indium pyrosilicate (110) (space group C2/m), outermost layer 2 O, subsurface In, from the bulk band edges; r2SCAN; ionization potential 7.84 eV